DFT results

compound & space group & case & functional & remark & result & experiment \\
\hline
orthorhombic Nb2AsP & Imm2 & neutral vacancy on the arsenic sublattice, under +2% of biaxial strain in the (001) plane ({001} on the underlying tetragonal axes), 36-atom cell & r²SCAN & - & density of states within about 0.4 eV of the Fermi energy 0.379 states/eV per atom & - \\
Cs4SnGeI7Cl5 & P1 & - & r²SCAN & - & average volume per atom 40.5 Å^3/atom & - \\
orthorhombic Au2S3 & Fdd2 & - & PBE & - & ΔEf 0.09 eV/atom & - \\
rhombohedral Bi2Se3 & R-3m & freestanding sheet, 2 layers & LDA & - & E_vac − E_CBM 5.44 eV & - \\
orthorhombic AlIn2NAs2(100) slab & Imm2 & 5.8 Å film & PBEsol & doubtful: it includes the strain energy of another functional's geometry & γ_surf 0.66 J/m2 & - \\
orthorhombic ZrHfSrBaO6 & Pmmm & - & HSE06 & doubtful: it includes the strain energy of another functional's geometry & excess enthalpy over a mechanical mixture of P4/mmm Ba2HfZrO6 and P4/mmm Sr2HfZrO6 1.429 meV/atom & - \\
orthorhombic ZrSSe & Imma & - & PBEsol & - & theoretical occupied-unoccupied gap 0.000 eV & - \\
rhombohedral Sn2CdCuO6 & R3 & - & PBEsol & - & net magnetization 0.10 Bohr magnetons per atom & - \\
Mg4ZnO5 & I4/mmm & (110) surface, 6.3 Å film & PBEsol & - & ionization potential 4.86 eV & - \\
AlMoB MAB phase(001) slab & - & 10.8 Å film & PBEsol & - & density of states within about 0.2 eV of the Fermi energy 0.415 states/eV per atom & - \\
orthorhombic MnW(010) slab & Cmm2 & 8.5 Å film & r²SCAN & - & density of states within about 0.2 eV of the Fermi energy 0.842 states/eV per atom; electron spin polarization in an energy window around EF 7.08 %; largest single-site spin moment (m_max) 3.059 Bohr magnetons & - \\
CdO & F-43m & (110) surface, 10.8 Å film & PBE+D3 & doubtful: it includes the strain energy of another functional's geometry & γ_surf 0.98 J/m2 & CdO (Fm-3m): mean surface energy = 0.5 J/m² (rough surface enthalpy from heat of dissolution of powder, heat of solution calorimetry) \\